K3NiO2 (100) surface (P4_2/mnm), d_slab = 6.0 Å | PET-OMat-S (machine-learned potential) | surface energy σ 0.46 J/m2